DFT results

crystal, symmetry, system, functional, remark, result
Ag2TeCl6, R-3, "+1% biaxial strain in the (11-20) plane, other dimensions held", r2SCAN+D3(BJ), doubtful, longest distance from Cl to its first shell of neighbours 2.917 Å
C6H8Cl2N2Ni, No. 13, at 1.5 GPa, r2SCAN+rVV10, -, longest distance from Cl to its first shell of neighbours 2.257 Å; change in volume -6.855 %
C2H3AuClN, P21/m, at 1.5 GPa, r2SCAN+D3(BJ), -, longest distance from Cl to its first shell of neighbours 2.283 Å; change in volume -8.917 %
C9H9ClN2O2, No. 2, biaxially strained by +0.8% in the (001) plane, r2SCAN+D3(BJ), -, longest distance from Cl to its first shell of neighbours 1.747 Å; strain normal to the (001) plane -0.824 %